formation of cyclo[C(CHC)CH(O)CHCHCHCH]* and H* from cyclo[C(CHCH)CH(O)CHCHCHCH]* on the Ru(10-15) facet by RPBE//rev-vdW-DF2 (remark: not checked against measurements) -> reaction energy relative to isolated adsorbed species, without coadsorbate interactions -0.83 eV
Ag1 Sn1 Y1 [P63mc], r2SCAN structure by r2SCAN -> specific Sharvin conductance, (0001) plane 0.0627 ×10¹⁵ S/m², specific Sharvin conductance, (10-10) plane 0.100 ×10¹⁵ S/m², specific Sharvin conductance, (11-20) plane 0.103 ×10¹⁵ S/m², specific Sharvin conductance, (10-11) plane 0.0942 ×10¹⁵ S/m²
gas-phase ion-pair formation e⁻ + Mo(CO)5(CNMe) → Mo(CO)4(CNMe)⁻ + CO⁺ + e⁻, CNMe: methyl isocyanide by r2SCAN-D4//ωB97X-D3(BJ) (remark: not checked against measurements) -> thermodynamic threshold (T = 0 K) 13.90 eV
fragmentation of Si(CH3)2(OC(CH3)(CHC(CH3)(O))) adsorbed on Mo(110) into the surface species Si(CH3)2 and 2,4-pentanedionate, acac: acetylacetonate by harmonic transition-state theory on rev-vdW-DF2 (remark: this method missed its lab check on barriers) -> log10 k_fwd (s⁻¹) at 200 °C 12.1, log10 k_fwd (s⁻¹) at 300 °C 12.2, log10 k_fwd (s⁻¹) at 400 °C 12.4, log10 of the backward rate constant in site⁻¹ s⁻¹ at 300 °C and unit coverages 8.8
a-Si3N4 with 4.3 NH2/nm² and 4.3 NH/nm², reaction Ru(chd)(CO)3 → RuC9H8O3(NH2)* (in which the surface's Si-N bond parts, with what it took from the surface in brackets; Ru(chd)(CO)3 = tricarbonyl(1,3-cyclohexadiene)ruthenium), 1.16 nm² cell, gas at 10 Pa by transition-state theory on r2SCAN+rVV10 (remark: this method missed its lab check on sticking probabilities; its edge-sharing tetrahedra may be unusually reactive; one patch of a glass that a learned potential made; the product can fall back, so it assumes a further step that takes 1 s; the slab has a lower form; with estimated vibrations) -> log10 of the site-normalised net rate (s⁻¹) at 150 °C, parallel reactions not considered -14.9, log10 of the site-normalised net rate (s⁻¹) at 250 °C, parallel reactions not considered -12.6, log10 of the site-normalised net rate (s⁻¹) at 350 °C, parallel reactions not considered -11.5, log10 of the site-normalised net rate (s⁻¹) at 450 °C, parallel reactions not considered -11.9
gas-phase dissociation BMe3(NCMe) → BMe2(NCMe) + CH3, NCMe: acetonitrile by CCSD(T)//ωB97X-D3(BJ) (remark: not checked against measurements) -> bond dissociation energy (BDE) at 0 K 2.77 eV
conversion of adsorbed Al(CH3)2Cl and adsorbed TiCl4 into adsorbed Al(CH3)2Cl2 and adsorbed TiCl3 on Al-terminated Al3Ti(110) by harmonic transition-state theory on rev-vdW-DF2 (remark: this method missed its lab check on barriers; an adsorbate has partly split; close to its periodic image, so may depend on the cell's size) -> log10 of the forward rate constant in site⁻¹ s⁻¹ at 200 °C and unit coverages 0.5, log10 of the forward rate constant in site⁻¹ s⁻¹ at 300 °C and unit coverages 2.5, log10 of the forward rate constant in site⁻¹ s⁻¹ at 400 °C and unit coverages 4.0
amorphous In-Ga-Zn oxide (In:Ga:Zn = 3:2:1), Ga atom (bonded to 4 O at 1.78 to 1.90 Å), defect-free, quenched sample 2 by r2SCAN with semicore states (remark: such values missed their lab check; a learned potential made the glass) -> ⁷¹Ga C_Q -24.6 MHz
C1 N4 Si2 [Aea2], substitutional aluminum impurity at the silicon site (Al_Si) by r2SCAN -> nearest-neighbor Al-N distance (charge state 0) 1.81 Å, magnitude of the Al displacement from its lattice site for defect charge 0 0.03 Å, nearest-neighbor Al-N distance (charge state -1) 1.81 Å, magnitude of the Al displacement from its lattice site for defect charge -1 0.06 Å
In2O3 (Ia-3) with W on 3.12% of the In sites (9.5×10²⁰ cm⁻³), periodic array of neutral dopants, site beside 6 O, at the undoped r2SCAN lattice, site symmetry 2, no spin-orbit coupling by r2SCAN (remark: the same calculation in HSE06 missed its lab check; another form is close in energy, and other methods may prefer it) -> ε_F − ε_v 2.891 eV, shift of the absorption edge to higher energy 1.250 eV, electron conductivity effective mass 0.418 mₑ, unscreened plasma energy ħω_p 1.78 eV
loss of one Cl atom from adsorbed SiClN(CH3)2 to the surface, forming SiN(CH3)2* and Cl*, on Si-terminated TiSi2 (C54) (111) by rev-vdW-DF2 -> r(Si···Cl) of the scissile bond in the transition structure 2.82 Å, imaginary frequency of the transition state (magnitude, rigid slab) 75 cm^-1, net charge on the adsorbate at the saddle point (Bader partitioning) -0.48 e, zero-point vibrational energy correction to the forward reaction barrier -0.03 eV
W [Im-3m], Pb on W's site at the coherent twin boundary on (112) by r2SCAN (remark: not checked against measurements) -> ΔE_seg (site adjacent to the fault plane, nearest position, negative = segregation favored) -0.357 eV, minimum segregation energy among sites near the fault, negative if attractive -0.571 eV
[Ru(C5H7O2)(H2O)4]²⁺ in aqueous solution, octahedral, doublet, ligand bound by 2 carbonyl O; ligand, in any protonation state: acetylacetonate by ωB97M-V/SMD//B3LYP-D4 with no outer waters -> Wiberg bond order from Ru to the ligand's carbonyl O 0.52, lowest Ru–O(H2O) WBI 0.30, Ru–H₂O Wiberg bond order (highest value) 0.37
product complex of the gas-phase ligand exchange Ti(N(CH3)2)4 + AlH(CH3)2 → TiH(N(CH3)2)3 + Al(N(CH3)2)(CH3)2, singlet by r2SCAN-D4//ωB97X-D3(BJ) (remark: not checked against measurements) -> ΔH_298 with respect to the isolated reactants -137.3 kJ/mol
MoO2Cl2 adsorbed on bare monoclinic HfO2(001), coverage 0.95 per nm², intact by HSE06-D3//r2SCAN+rVV10 (remark: not checked against measurements; partly dissociated, with a bond stretched by over 18%; the surface is metastable, as it has a lower form; at best metastable, as a reacted form is lower in r2SCAN+rVV10; a bond of the surface opens) -> binding energy to the surface (negative if bound) -4.04 eV
gas-phase dissociative electron attachment e⁻ + Cr(acac) → Cr + acac⁻, acac: acetylacetonato by r2SCAN-D4//ωB97X-D3(BJ) (remark: not checked against measurements) -> thermodynamic threshold (T = 0 K) 0.65 eV